| compound | space group | system | expt. | method | compression modulus [GPa] |
|---|---|---|---|---|---|
| Li2SnS3 | #12 | - | - | PBE | 41 |
| dzharkenite (FeSe2) | - | - | FeSe2 (marcasite type (ferroselite), Pnnm): bulk modulus = 121.6 GPa (single crystal, 298 K, second-order Birch-Murnaghan fit to 46 GPa, X-ray diffraction under pressure) | r2SCAN | 124 |
| Sr2ZnO2Cl2 | #139 | - | - | r²SCAN+rVV10 | 71 |
| ScZrBi | Pmmn | - | - | PBE | 83 |
| TiTaIr6B | #129 | - | - | r2SCAN | 320 |
| BeB2 | #63 | - | BeB2 (P6/mmm): bulk modulus = 163 GPa (ceramic, contains a small amount of Be2B, sample density 2.25 g/cm3) | PBE | 174 |
| EuTa4C3N2 | #166 | - | - | r2SCAN | 277 |
| LaBiSb4 | #11 | - | - | r2SCAN | 42 |
| LiCuBe5 | #187 | - | - | r2SCAN | 106 |
| SrZrN2 | R-3m | - | - | r²SCAN+rVV10 | 166 |
| ScTe | #194 | nonmagnetic calculation | - | r2SCAN | 67 |
| Ta3Co2Ni4Ga3 | I4/mmm | no spin | - | r2SCAN | 218 |